DFT results

When a neutral magnesium monovacancy in MgCdZn2O4 (P3m1) (32 atoms/cell) is calculated with DFT-PBEsol, the mean outward NN displacement Δr around the defect is 0.204 Å and the maximum host-atom displacement Δr_max is 0.210 Å. When a sheet of TaVO5 (P21/m) (2 layers) is calculated with PBE+D3(BJ), the calculated energy gap is 1.80 eV. When a neutral antimony monovacancy in marcasite-type nickel diantimonide (24 atoms/cell) is calculated with DFT-PBEsol, the electronic density of states near the Fermi level (within about 0.4 eV) is 0.468 states/eV per atom. When the (001) surface of GeSiO4 (C2) (19.0 Å film) is calculated with DFT-PBE, the calculated min. direct gap is 2.812 eV. When froodite (Bi2Pd) is calculated with DFT (LDA) (remark: doubtful), the electronic density of states near the Fermi level (within about 0.2 eV) is 0.371 states/eV per atom. We ran DFT-PBEsol on Ge substituting for Si (next to 4 Co and 6 Ni) in CoNi3Si2 (Pmc21) (1 in 8) and found that its ΔE_sub is 0.92 eV. When substitutional lead on the titanium site in osbornite (titanium nitride) (1 out of 16) is calculated with DFT-PBE, the ΔE_sub is 8.96 eV. We ran EAM (force field) on Fe2Co5 (C2/m) and found that its volume is 11.2 Å³ per atom. We ran PET-OMat-S (machine-learned potential) on MgTiCu2 (P4/mmm) and found that its formation energy is -0.09 eV per atom. When a film, in (111) orientation, of cobalt (approximately 10 Å thick, with Ru on the outermost Co sites) is calculated with DFT-PBE, the WF is 5.21 eV. When neutral interstitial nitrogen in manganese sulfide (I-4m2) (32 atoms/cell) is calculated with DFT-HSE06, the calculated E_gap (HOMO-LUMO) is 0.833 eV, the total spin magnetic moment of the cell is 1 μB and the largest on-site spin moment is 4.252 μB. We ran DFT (LDA) on the (10-10) surface of Cs2MgCdBr6 (P-3m1) (6.6 Å film) (remark: doubtful: it includes the strain energy of another functional's geometry) and found that its surface energy is 0.15 J/m2. When substitutional indium on the silver site in AgLi5AlSn (R3m) (1 out of 4) is calculated with DFT-PBEsol, the unit-cell edge length a is 4.585 Å, the lattice constant c is 22.51 Å, the mean distance between the dopant and its 14 nearest neighbours is 3.043 Å and the atomic volume change ΔΩ/Ω_0 is 1.635 %. When a neutral nitrogen interstitial in Hf3Zr3C2N2 (P1) (30-atom simulation cell, with respect to the elemental phases) is calculated with vdW-DF2 (remark: doubtful: it includes the strain energy of another functional's geometry), the E_form is -3.54 eV. When Cu2TlSe2(100) surface (I4/mmm) (d_slab = 3.8 Å) is calculated with DFT-r2SCAN, the surface energy is 0.30 J/m2. When MgSnSSe(11-20) surface (R3m) (d_slab = 5.9 Å) is calculated with DFT-PBE, the calculated min. direct gap is 1.960 eV.